{"compound": "NaBaLaBr₆", "space_group": "P3̄1c", "method": "r²SCAN+rVV10", "average Na Bader charge [e]": 0.87, "average Ba Bader charge [e]": 1.60, "average La Bader charge [e]": 2.03, "average Br Bader charge [e]": -0.75}
{"compound": "La₂Pd₃AuGa₄", "space_group": "P4̄m2", "method": "r2SCAN", "average La Bader charge [e]": 1.62, "average Pd Bader charge [e]": -0.97, "average Au Bader charge [e]": -1.00, "average Ga Bader charge [e]": 0.17}
{"compound": "Ni₂HfSn", "space_group": "P6₃/mmc", "method": "r2SCAN", "average Ni Bader charge [e]": -0.82, "average Hf Bader charge [e]": 1.66, "average Sn Bader charge [e]": -0.03}
{"compound": "NpBr₄F", "space_group": "I4/m", "method": "r²SCAN+rVV10", "average Np Bader charge [e]": 2.32, "average Br Bader charge [e]": -0.40, "average F Bader charge [e]": -0.73}
{"compound": "HfAgAu₄", "space_group": "C2/m", "method": "r2SCAN", "average Hf Bader charge [e]": 1.90, "average Ag Bader charge [e]": 0.21, "average Au Bader charge [e]": -0.53}
{"compound": "FrK₂PtO₂", "space_group": "Pnnm", "method": "r2SCAN", "average Fr Bader charge [e]": 0.80, "average K Bader charge [e]": 0.80, "average Pt Bader charge [e]": -0.03, "average O Bader charge [e]": -1.18}
{"compound": "B2 ErMg", "method": "r2SCAN", "average Er Bader charge [e]": 0.68, "average Mg Bader charge [e]": -0.68}
{"compound": "Rb3YAc2Se6", "space_group": "C2/m", "method": "r²SCAN+rVV10", "average Rb Bader charge [e]": 0.79, "average Y Bader charge [e]": 1.99, "average Ac Bader charge [e]": 2.00, "average Se Bader charge [e]": -1.39}